First-principles data

Crystal	Symmetry	Theory	Result
CrCuFeS4	P4122	r2SCAN	ρλ product along the least favorable axis 518 ×10⁻¹⁶ Ω m²
Ca2NpO4	Pbam	HSE06	theoretical direct band gap 3.62 eV
SnCl2·2H2O	P21/c	r²SCAN+rVV10	occupation n_1s per H atom 0.4; mean energy of the filled hydrogen 1s states measured from the valence band edge -7.78 eV; occupation n_3p per Cl atom 5.5; mean energy of the filled chlorine 3p states measured from the valence band edge -1.91 eV
cubic Na3PSe4	I-43m	r2SCAN	mean Na Bader volume 10.3 Å³; mean P Bader volume 14.8 Å³; mean Se Bader volume 37.3 Å³
Cs2Cu3HgF12	C2/m	r2SCAN	magnetisation μ0M 0.065 T; spin polarization P at the Fermi energy 54 %
Au2CMn4N	P-3m1	r2SCAN	elastic constant C11 213 GPa; elastic constant C12 83.6 GPa; elastic constant C13 91.8 GPa; elastic constant C33 236 GPa; elastic constant C44 66.4 GPa; elastic constant C14 -3.6 GPa
Pt5Sc4Sr	P4/mmm	r2SCAN	CIELAB lightness L* 79; a* value 0.00; yellowness (b*) 22; CIE 1976 a,b chroma 22
Al2Pt4Y3	C2/m	r2SCAN	bare conduction-electron plasma energy Ep 3.97 eV; minimum unscreened plasma energy over polarizations 2.84 eV; lowest plasmon energy ħω_pl 12.97 eV; plasmonic FOM (−Re ε/Im ε) at 633 nm 0.38; solar absorptivity of the opaque material 40 %; visible light transmittance of a 10 nm film 39 %
Ce3Cs4Te8Th	R-3m	r²SCAN+rVV10	formation enthalpy -1.61 eV/atom
F6MnSn2	C2/c	r²SCAN+U+rVV10	formation enthalpy -2.51 eV/atom
HfInNZr2	P4/mmm	r2SCAN	bandgap calculated with spin–orbit coupling (SOC) 0.00 eV
Y3AlTe	C2/m	r²SCAN+rVV10	plasma frequency 1.69 eV; Fermi-surface rms average of vF 2.63 ×10⁵ m/s; ρ·λ 46.9 ×10⁻¹⁶ Ω m²; plasma frequency along the direction where it is lowest 1.00 eV; maximum plasma energy ħω_p 2.53 eV; best-axis ρλ 21.6 ×10⁻¹⁶ Ω m²
Au2PdSn	I-4m2	r2SCAN	small-sphere absorption in water over the 400–700 nm range 18 μm²/μm³; small-sphere absorption in water over the 700–1350 nm range 4.6 μm²/μm³
AuNiY	C2/m	r2SCAN	Vzz at the Y nucleus 3.87 ×10²¹ V/m²; (Vxx − Vyy)/Vzz at the Y site 0.00; Vzz at the Ni nucleus 2.95 ×10²¹ V/m²; (Vxx − Vyy)/Vzz at the Ni site 0.10; magnitude of the Ni quadrupole coupling constant 11.5 MHz; highest nuclear quadrupole resonance frequency of nickel 5.78 MHz
Fe15O16	P1	r²SCAN+U	elastic constant C11 225 GPa; elastic constant C12 115 GPa; elastic constant C13 118 GPa; elastic constant C22 211 GPa; elastic constant C23 116 GPa; elastic constant C33 235 GPa
Al2Ca6Ga	Immm	r2SCAN	d ln M/d ln V -0.64; modulus of hydrostatic compression 27.4 GPa
Cs2RbYBr6	P21/c	r²SCAN+rVV10	mean energy of the filled bromine 4p states measured from the valence band edge -0.78 eV
CrHfO6Pt	P42nm	r2SCAN	Pt atomic magnetic moment μ(Pt) -0.04 μ_B; Cr atomic magnetic moment μ(Cr) 1.81 μ_B
Cl6CsIn2Ti	C2/m	r²SCAN+U+rVV10	electron effective mass for density of states calculations 10 m_e; effective DOS Nc (T = 300 K) 8.4e+20 per cm³; energy separation to the next conduction band of the same spin 0.00 eV; hole eff. mass 4.3 m_e; effective hole mass for density of states calculations 5.9 m_e; NV (300 K) 3.6e+20 per cm³
Bi2Hf3Ti4	C2/m	r2SCAN	magnetic moment 0.00 μ_B/atom
C11H9AuCl3N	P-1	r²SCAN+rVV10	occupation n_2p per N atom 3.5; mean energy of the filled nitrogen 2p states measured from the valence band edge -5.69 eV; occupation n_1s per H atom 0.7; mean energy of the filled hydrogen 1s states measured from the valence band edge -5.42 eV; occupation n_5d per Au atom 9.0; mean energy of the filled gold 5d states measured from the valence band edge -4.12 eV
Ge2HoRu2	I4/mmm	r2SCAN	Re(ε) at 633 nm 5.4; imaginary part of the relative permittivity at 633 nm 16
CrS8Sc6	I4/mmm	r2SCAN	magnetisation μ0M 0.16 T; spin polarization P at the Fermi energy 0.0 %
RbTi2SbO6	C2/c	r2SCAN	⟨q_Bader⟩(Rb) 0.86 e; ⟨q_Bader⟩(Ti) 2.25 e; ⟨q_Bader⟩(Sb) 2.00 e; ⟨q_Bader⟩(O) -1.23 e
HfNi4Si2	P42/mnm	r2SCAN	electronic density of states N(EF) with SO coupling 0.63 per eV per atom; SOC-corrected cohesive energy 5.44 eV/atom
RhSc2	Fd-3m	r2SCAN	occupation n_3d per Sc atom 1.8; occupied Sc 3d band centre relative to EF -1.63 eV; occupation n_4d per Rh atom 8.5; occupied Rh 4d band centre relative to EF -2.60 eV
MoO4Ta	Cmmm	r²SCAN+U	splitting between the top valence band and the next same-spin band 0.17 eV
Fr2CeAg2Te4	C2/m	r²SCAN+rVV10	effective mass of electrons along the crystallographic b axis 9.3 m_e
Si6VW2	C222	r2SCAN	electronic density of states N(EF) with SO coupling 0.24 per eV per atom; SOC-corrected cohesive energy 5.62 eV/atom
Ir2GeSb	Pmc21	r2SCAN	N(EF) 0.15 per eV per atom
Ba2Ga5Zn3	Ibam	r2SCAN	Ba-5d N(EF) per eV per Ba atom 0.46; Zn-3d N(EF) per eV per Zn atom 0.013; Ga-4s N(EF) per eV per Ga atom 0.040; Ga-4p N(EF) per eV per Ga atom 0.40
CaInO5Ta	C2/c	r2SCAN	electron effective mass for density of states calculations 0.53 m_e; effective DOS Nc (T = 300 K) 9.7e+18 per cm³; energy of the next conduction band above the lowest one 1.05 eV; hole eff. mass 4.3 m_e; effective hole mass for density of states calculations 8.8 m_e; NV (300 K) 6.5e+20 per cm³